We ran r2SCAN on a sheet of Ge2AsP and found that its E_vac − E_VBM is 5.66 eV.
We ran PBEsol on a Ge2Si(001) slab in C2/c, no. 15 (9.7 Å layer with hydrogen surface passivation) and found that its E_vac − E_VBM is 4.55 eV.
We ran LDA on a freestanding sheet of ScSbSe2Te (remark: doubtful) and found that its E_vac − E_VBM is 6.38 eV.
We ran vdW-DF-cx on a wurtzite aluminum nitride(11-20) slab in P63mc, no. 186 (film 4.7 angstroms in thickness) and found that its E_vac − E_VBM is 5.42 eV. Experiment gives AlN (P63mc) an ionisation energy of 9.5 eV (air-exposed epitaxial film, unchanged after sputter and anneal, synchrotron ARUPS).
We ran HSE06@PBE on a sheet of GaS and found that its E_vac − E_VBM is 6.80 eV.
We ran PBEsol on an In2GaAlAs4(010) slab in Cm, no. 8 (film 8.3 angstroms in thickness) and found that its E_vac − E_VBM is 5.06 eV.
We ran rev-vdW-DF2 on a freestanding sheet of orthorhombic molybdenum(VI) oxide (2-layer stack) and found that its E_vac − E_VBM is 8.67 eV. When MoO3 (Pnma) is measured, the ionisation energy is 9.5 eV.
We ran LDA on a GeSiO4(100) slab in Pmn21, no. 31 (film 8.4 angstroms in thickness) and found that its E_vac − E_VBM is 7.16 eV.
We ran PBE on a neutral tungsten vacancy in a sheet of tungsten disulfide (36 atoms per supercell) and found that its E_vac − E_VBM is 5.62 eV.
We ran r2SCAN+rVV10 on a freestanding sheet of thallium(I) iodide in Cmcm, no. 63 (2-layer stack) and found that its E_vac − E_VBM is 5.33 eV. Experiment gives TlI (Cmcm) an ionisation energy of 5.6 eV (photoelectric emission).
We ran PBEsol on the (100) surface of SrBiO2Cl in Cmcm (11.4 Å film) and found that its E_vac − E_VBM is 5.91 eV.
When an α-lead(II) fluoride(010) slab (film 5.8 angstroms in thickness) is calculated with LDA, the E_vac − E_VBM is 6.36 eV.
When a wurtzite gallium antimonide(11-20) slab in P63mc, no. 186 (film 4.3 angstroms in thickness) is calculated with PBEsol, the E_vac − E_VBM is 5.11 eV. As measured, GaSb (F-43m) has an ionisation energy of 4.91 eV.
When a TaNbO5(010) slab in P21/m, no. 11 (film 3.9 angstroms in thickness) is calculated with LDA, the E_vac − E_VBM is 6.86 eV.
We ran PBEsol on a titanium dioxide-II(100) slab in Pbcn, no. 60 (film 6.8 angstroms in thickness) and found that its E_vac − E_VBM is 7.82 eV. As measured, TiO2 (phase not stated) has an ionisation energy of 7.3 eV.
When the (110) surface of Li2GeO3 in Cmc21 (9.5 Å film) is calculated with PBEsol, the E_vac − E_VBM is 6.01 eV.
We ran PBEsol on a Li3Cl2I(100) slab in I4/mmm, no. 139 (film 7.8 angstroms in thickness) and found that its E_vac − E_VBM is 5.19 eV.
We ran HSE06 on a B3 aluminum phosphide(110) slab (film 3.9 angstroms in thickness) and found that its E_vac − E_VBM is 6.57 eV.
When a freestanding sheet of Hf3SSe5 in Cm, no. 8 (2-layer stack) is calculated with r2SCAN+D3(BJ)-ATM, the E_vac − E_VBM is 5.87 eV.
When the (100) surface of YInN2 in P4/nmm (8.6 Å film) is calculated with rSCAN, the E_vac − E_VBM is 3.94 eV.
We ran PBE on the (10-11) surface of corundum-type In2O3 in R-3c (6.9 Å film) and found that its E_vac − E_VBM is 7.83 eV. In experiments on In2O3 (Ia-3), the ionisation energy is 8.15 eV.
When a thin (110)-oriented layer of cesium hexabromoplatinate (thickness t ≈ 8 Å (ordered-cell indices), Cl substitution at the outermost Br sites) is calculated with PBE, the E_vac − E_VBM is 6.39 eV.
When a chalcopyrite beryllium silicon nitride(110) slab (film 8.6 angstroms in thickness) is calculated with RPBE, the E_vac − E_VBM is 6.05 eV.
When a freestanding sheet of Sb2Se2Te in R-3m, no. 166 (3-layer stack) is calculated with PBE0@PBE, the E_vac − E_VBM is 5.39 eV.